Simulation summary

A (100) slab of MoRu2Ni intermetallic (Imm2) (thickness t = 6.8 Å) was studied in HSE06 (remark: doubtful: it includes the strain energy of another functional's geometry), where its surface energy γ equals 2.88 J m⁻².